First-principles data

Compound; Space group; Case; Method; Remark; Calculated band gap [eV]; measured
Ba3Hf2O7; I4/mmm; -; HSE06; -; 5.12; -
chalcopyrite silver gallium disulfide; -; -3% (001) biaxial strain; MS0; -; 1.46; unstrained AgGaS2 (chalcopyrite, I-42d): band gap 2.7 eV (298 K)
monoclinic AlGaIn2Se4; C2; ε_biax = +4.5% in the (001) plane, all other strains zero; HSE06; -; 2.19; -
V3Nb3Pt2; Pmm2; on the lattice of Ta3Nb3Pt2; HSE06; -; 0.00; -
tetragonal GaRh6Mo; P4/mmm; -; PBEsol; -; 0.00; -
orthorhombic Zn2Ag2La; Fmmm; -; HSE06; -; 0.00; -
Ba2TlTaO6; Fm-3m; -0.8% uniaxial strain along [001]; HSE06; -; 4.04; -
rhombohedral Ga4NP2Sb; R3m; constrained to the Ga4NP2As lattice; HSE06; -; 0.00; -
rhombohedral Hg3MgSeTe3; R3m; constrained to the MgCd3SeTe3 lattice; r2SCAN; doubtful: the gap is so narrow that the bands may be crossed or inverted; 0.05; -
triclinic Zn3MgCd2Te6; P1; -; HSE06; -; 2.05; -
monoclinic Sc2SiGeO7; Cm; -; GW (G0W0@HSE06); -; 7.60; -
rhombohedral SnMn2CdO6; R3; -; GW (G0W0@r2SCAN); -; 2.11; -
cubic InZnMg; F-43m; -; r2SCAN+D4; -; 0.00; -
ZnSiN2; R-3m; -; DSH; -; 4.00; -
hexagonal Zn3Rh2Y; P6/mmm; -; HSE06; -; 0.00; -
orthorhombic ZnHgMg2Te4; Pmm2; +1.6% (100) biaxial strain; MN15-L; -; 1.25; -
trigonal GaInSTe; P-3m1; -1.5% (0001) biaxial strain; PBEsol+D3; -; 0.00; -
tetragonal AlScN2; I4_1/amd; -; optPBE-vdW; -; 1.04; -
Ta2Nb3Bi; Amm2; -; LDA; -; 0.00; -
rhombohedral HfNa2SeO6; R-3; -; HISS+SOC; -; 5.25; -
rhombohedral AlNaS2; R-3m; -; HSE06; -; 3.55; -
orthorhombic Ag2Na4BrCl5; Cmmm; -; DSH; -; 4.99; -
monoclinic Hg2Mg3Se3Te2; Cm; -; HISS+SOC; -; 1.42; -
MgZnSi2P4; I-4; -; WC; -; 1.19; -